Compound & Symmetry & Case & Functional & Formation energy (charge 0, Fermi level at VBM) [eV] \\
\hline
HfTi3O8 & P-1 & Ti(Hf), Δμ at the growth limit of lowest defect ΔHf & r²SCAN with HSE06 band edges & 0.00 \\